Computed values

Ge₂Ga₂Te₅ in P-3m1, -1.2% equibiaxial strain in (0001) | rev-vdW-DF2 | mean in-plane stress, positive in tension: -0.968 GPa
PbSi₂Ge₃ in C222 | PET-MAD-S 1.6 (machine-learned potential) | volume: 24.5 Å³/atom